DFT results

[r2SCAN+rVV10] a-HfO2 with a surface OH coverage of 6.7 per nm², reaction O-H* + Y(MeCp)3 → O-Y(MeCp)2* + MeCpH (Y(MeCp)3 = tris(methylcyclopentadienyl)yttrium) at a full inhibitor layer of aniline (bound by aniline + OH* → C6H6N* + H2O; 4.2 per nm²), less one molecule per cell,, 1.19 nm² cell (remark: not checked against measurements; a surface atom is drawn up, over an unknown barrier; one patch of a glass that a learned potential made): reaction energy (from the separated reactants to the adsorbed products) = 1.13 eV
[transition-state theory on optB88-vdW//r2SCAN+rVV10] bare W(110) surface, reaction [C4H9S]* + SiH3(NSi2H6) → NSi2H6* + [C4H9S]SiH3 at a full inhibitor layer of butanethiol (bound by BuSH → C4H9S* + ½ H2; 6.1 per nm²), less one molecule per cell,, 1.48 nm² cell, gas at 10 Pa (remark: not checked against measurements; from a constrained structure, not a true saddle; other bonds change too; the reference layer relaxed to a lower form; the top may be a constrained point on the way into the layer; with estimated vibrations): log10 of the net rate per site in s⁻¹, ignoring competing reactions (150 °C) = -8.1, log10 of the net rate per site in s⁻¹, ignoring competing reactions (250 °C) = -6.5, log10 of the net rate per site in s⁻¹, ignoring competing reactions (350 °C) = -5.5
[transition-state theory on rev-vdW-DF2//r2SCAN+rVV10] amorphous Si3N4 surface with 4.3 NH2 nm⁻² and 4.3 NH nm⁻², reaction NH2* + APTES → C9H22NO3Si* + NH3 (APTES = (3-aminopropyl)triethoxysilane), 1.16 nm² cell, gas at 10 Pa (remark: this method missed its lab check on sticking probabilities; a higher saddle may lie on the way; crowded by its periodic images; its edge-sharing tetrahedra may be unusually reactive; one patch of a glass that a learned potential made; the slab has a lower form): log10 of the rate constant of the reaction from the adsorbed state in s⁻¹ (250 °C) = -2.4
[transition-state theory on optB88-vdW//r2SCAN+rVV10] 1 ML H(fcc)/Co(0001), Mo(CO)6 adsorbed, 0.84 nm² cell (remark: not checked against measurements; another reaction may be faster): log10 of the rate constant of molecular desorption in s⁻¹ (150 °C) = 11.5, log10 of the rate constant of molecular desorption in s⁻¹ (250 °C) = 12.5, log10 of the rate constant of molecular desorption in s⁻¹ (350 °C) = 13.1
[r2SCAN+rVV10] 2×1-reconstructed Ge(100) with both atoms of each dimer terminated by one H apiece, bis(ethylcyclopentadienyl)ruthenium adsorbed, 1.28 nm² cell: shortest distance from the molecule's Ru to the surface's H = 3.03 Å
[transition-state theory on HSE06-D3(BJ)//r2SCAN+rVV10] OH-terminated a-WO3 (4.1 OH/nm²) as a model for tungsten native oxide, reaction O-H* + MoCl5 → O-MoCl4* + HCl at a full inhibitor layer of acetic acid (bound by AcOH + OH* → C2H3O2* + H2O; 3.4 per nm²), less one molecule per cell,, 1.46 nm² cell, gas at 10 Pa (remark: not checked against measurements; an unconfirmed saddle; its electronic state is in doubt; may be too low, as electrons probably enter the slab's coarsely sampled conduction band; one patch of a glass that a learned potential made; with estimated vibrations): log10 of the rate constant of the reaction from the adsorbed state in s⁻¹ (400 °C) = 0.9
[transition-state theory on optB88-vdW//r2SCAN+rVV10] amorphous SiO2 with 4.1 OH per nm², reaction [C6H6O3P]* + Ru(tmm)(CO)3 → [C6H6O3P]Ru(tmm)(CO)2* + CO (Ru(tmm)(CO)3 = tricarbonyl(trimethylenemethane)ruthenium) at a full inhibitor layer of phenylphosphonic acid (bound by PhPO3H2 + OH* → PC6H6O3* + H2O; 3.4 per nm²), 1.45 nm² cell, gas at 10 Pa (remark: not checked against measurements; one patch of a glass that a learned potential made; the slab has a lower form; with estimated vibrations): log10 of the rate constant of desorption of the gaseous product in s⁻¹ (250 °C) = 12.9
[rev-vdW-DF2//r2SCAN+rVV10] Cu(100)-c(2×2)-Cl (fourfold hollow sites), reaction HfCl4 → HfCl4 (which only trades Cl with the surface, and is left with no bond to it), 1.01 nm² cell (remark: not checked against measurements; a product has no bond to the surface, and might desorb): reaction energy (from the separated reactants to the adsorbed products) = -0.37 eV
[transition-state theory on rev-vdW-DF2//r2SCAN+rVV10] a-Al2O3 with a surface OH coverage of 7.2 per nm², reaction O-[C6H12BO2]* + MoO2Cl2 → O-MoO2Cl* + [C6H12BO2]Cl at a full inhibitor layer of pinacolborane (bound by HBpin + H* → BC6H12O2* + H2; 2.7 per nm²), 1.11 nm² cell, gas at 10 Pa (remark: not checked against measurements; an unconfirmed saddle; one patch of a glass that a learned potential made; the slab has a lower form; with estimated vibrations): log10 of the net rate per site in s⁻¹, ignoring competing reactions (250 °C) = -5.9, log10 of the net rate per site in s⁻¹, ignoring competing reactions (400 °C) = -4.8, log10 of the net rate per site in s⁻¹, ignoring competing reactions (550 °C) = -4.1
[HSE06-D3(BJ)//r2SCAN+rVV10] 2×1-reconstructed Si(100) with both atoms of each dimer terminated by one H apiece, reaction Si-H* + MoO2(acac)2 → Si-MoO2(acac)* + Hacac (MoO2(acac)2 = bis(acetylacetonato)dioxomolybdenum), 2.36 nm² cell (remark: not checked against measurements): reaction energy (from the separated reactants to the adsorbed products) = 0.02 eV, reaction energy (from the separated reactants to the separated products) = 0.60 eV, desorption energy of the gaseous product = 0.57 eV
[transition-state theory on optB88-vdW//r2SCAN+rVV10] pristine TiN(100), reaction MoO2Cl2 → MoO2Cl* + Cl* at a full inhibitor layer of p-toluidine (bound by toluidine → C7H8N* + ½ H2; 5.6 per nm²), 1.78 nm² cell, gas at 10 Pa (remark: not checked against measurements; from a constrained structure, not a true saddle; the inhibitors move aside, over an unknown barrier; with estimated vibrations): Arrhenius activation energy of the reaction from the adsorbed state (400 °C) = 4.15 eV, log10 of the rate constant of the reaction from the adsorbed state in s⁻¹ (400 °C) = -20.6, log10 of the reaction probability per collision (400 °C) = -33.7
[transition-state theory on r2SCAN+rVV10] pristine cubic TaN(100), distorted, reaction Mo(C6H6)2 → Mo(C6H6)* + C6H6*, 1.54 nm² cell, gas at 10 Pa (remark: this method missed its lab check on sticking probabilities; a lower, reacted state exists; a structure isn't fully relaxed; crowded by its periodic images; from a constrained structure, not a true saddle; its electronic state is in doubt; the ideal slab's distortion is peculiar to this cell; with estimated vibrations): log10 of the net rate per site in s⁻¹, ignoring competing reactions (150 °C) = 4.2, log10 of the net rate per site in s⁻¹, ignoring competing reactions (250 °C) = 4.2, log10 of the net rate per site in s⁻¹, ignoring competing reactions (350 °C) = 4.1, log10 of the net rate per site in s⁻¹, ignoring competing reactions (450 °C) = 4.1
[r2SCAN+rVV10] bare Ru(0001) surface, tris(acetylacetonato)rhodium adsorbed on a full inhibitor layer of (dimethylamino)trimethylsilane (bound by SiMe3(NMe2) → SiC5H14N* + ½ H2; 1.9 per nm²), less one molecule per cell,, 1.57 nm² cell: shortest distance from the molecule's O to the surface's Ru = 2.11 Å, shortest distance from the molecule's C to the surface's Ru = 2.14 Å, height of the precursor's Rh above the undisturbed layer's top heavy atom = -1.3 Å, net Bader charge of the adsorbed molecule = -1.12 e
[transition-state theory on HSE06-D3(BJ)//r2SCAN+rVV10] O-Ru(EtCp)*-modified a-TiO2 (4.1 OH per square nanometre), the chemisorbed product of O-H* + Ru(EtCp)(NC4H4) → O-Ru(EtCp)* + pyrrole, reaction Ru(EtCp)* + H2 → RuH(EtCp)* + H* (with that H on an atom that held the fragment), 1.46 nm² cell, gas at 10 Pa (remark: not checked against measurements; one patch of a glass that a learned potential made; with estimated vibrations): log10 of the rate constant of the reaction from the adsorbed state in s⁻¹ (250 °C) = 0.4
[r2SCAN+rVV10] model ruthenium native oxide, disordered RuO2 on Ru(0001), OH density 3.8 per nm², reaction C2H3O2* + H2 → AcOH + H* at a full inhibitor layer of acetic acid (bound by AcOH + OH* → C2H3O2* + H2O; 3.8 per nm²), 1.57 nm² cell (remark: this method missed its lab check on layers' densities and losses; one patch of a glass that a learned potential made): activation barrier (from the adsorbed state) = 0.76 eV, transition-state energy (relative to the separated reactants) = 0.56 eV, reaction energy (from the separated reactants to the adsorbed products) = 0.56 eV, reaction energy (from the separated reactants to the separated products) = 1.23 eV, desorption energy of the gaseous product = 0.67 eV
[r2SCAN+rVV10] bare W-terminated (0001) WC, full inhibitor layer of (dimethylamino)trimethylsilane (bound by SiMe3(NMe2) → SiC4H12N* + CH3*), 0.88 nm² cell, 1.1 molecules per nm² (remark: another form of the layer is likelier; sensitive to the site; this form may be reached only by further steps): work function = 3.35 eV
[transition-state theory on HSE06-D3(BJ)//r2SCAN+rVV10] Si0.5Ge0.5(100) terminated with OH on the Si atom and H on the Ge atom of every dimer, on alternate sides of the row, reaction O-H* + Hf(NMe2)4 → O-Hf(NMe2)3* + HNMe2 (Hf(NMe2)4 = tetrakis(dimethylamido)hafnium) at a full inhibitor layer of (dimethylamino)trimethylsilane (bound by SiMe3(NMe2) + H* → SiC3H9* + C2H7N; 3.3 per nm²), less one molecule per cell,, 1.22 nm² cell, gas at 10 Pa (remark: not checked against measurements; from a constrained structure, not a true saddle; one random arrangement of the alloy; with estimated vibrations): log10 of the net rate per site in s⁻¹, ignoring competing reactions (150 °C) = -0.8, log10 of the net rate per site in s⁻¹, ignoring competing reactions (250 °C) = -1.9, log10 of the net rate per site in s⁻¹, ignoring competing reactions (350 °C) = -2.6
[transition-state theory on optB88-vdW//r2SCAN+rVV10] bare Ta(110) surface, HfCl4 adsorbed on a full inhibitor layer of aniline (bound by aniline → C6H6N* + ½ H2; 2.4 per nm²), 1.23 nm² cell, gas at 10 Pa (remark: not checked against measurements; with estimated vibrations): log10 of the equilibrium fractional coverage by the intact molecule, ignoring reactions (250 °C) = -5.6
[transition-state theory on optB88-vdW//r2SCAN+rVV10] amorphous MoO3 with 4.1 OH per nm² (a model of molybdenum's native oxide), MoCl5 adsorbed on a full inhibitor layer of pyridine (bound by pyridine → C5H4N* + H*; 2.0 per nm²), less one molecule per cell,, 1.46 nm² cell (remark: not checked against measurements; its electronic state is in doubt; one patch of a glass that a learned potential made; with estimated vibrations): Arrhenius activation energy of molecular desorption (400 °C) = 1.82 eV, log10 of the rate constant of molecular desorption in s⁻¹ (250 °C) = 0.3, log10 of the rate constant of molecular desorption in s⁻¹ (400 °C) = 4.3, log10 of the rate constant of molecular desorption in s⁻¹ (550 °C) = 6.7
[r2SCAN+rVV10] clean TiSi2(001) with the C54 structure, H2O adsorbed on a full inhibitor layer of trimethoxy(propyl)silane (bound by Si(nPr)(OMe)3 → SiC5H13O2* + CH3O*; 1.3 per nm²), 1.57 nm² cell (remark: this method missed its lab check on layers' densities and losses; the slab has a lower form): molecular adsorption energy (negative if bound) = -0.91 eV
[optB88-vdW//r2SCAN+rVV10] monoclinic ZrO2(-111), hydroxylated (4.5 bridging OH per nm²), reaction Ru(cymene)(chd) → Ru(cymene)* + chd (Ru(cymene)(chd) = (1,3-cyclohexadiene)(p-cymene)ruthenium), 1.33 nm² cell (remark: not checked against measurements; other bonds change too): reaction energy (from the separated reactants to the adsorbed products) = 0.02 eV, reaction energy (from the separated reactants to the separated products) = 0.78 eV, desorption energy of the gaseous product = 0.76 eV
[transition-state theory on HSE06-D3(BJ)//r2SCAN+rVV10] hydroxylated (0001) face of hexagonal wurtzite ZnO with OH in bridging positions at 5.6 groups per nm², reaction Hf(NMe2)4 → Hf(NMe2)3* + NMe2* (Hf(NMe2)4 = tetrakis(dimethylamido)hafnium) at a full inhibitor layer of (dimethylamino)trimethylsilane (bound by SiMe3(NMe2) + H* → SiC3H9* + C2H7N; 2.8 per nm²), less one molecule per cell,, 1.44 nm² cell, gas at 10 Pa (remark: not checked against measurements; a lower path may exist; a surface atom is drawn up, over an unknown barrier; from a constrained structure, not a true saddle; other bonds change too; the polar slab has an unscreened field; the top may be a constrained point on the way into the layer; with estimated vibrations): log10 of the net rate per site in s⁻¹, ignoring competing reactions (150 °C) = -6.6, log10 of the net rate per site in s⁻¹, ignoring competing reactions (250 °C) = -5.7, log10 of the net rate per site in s⁻¹, ignoring competing reactions (350 °C) = -6.0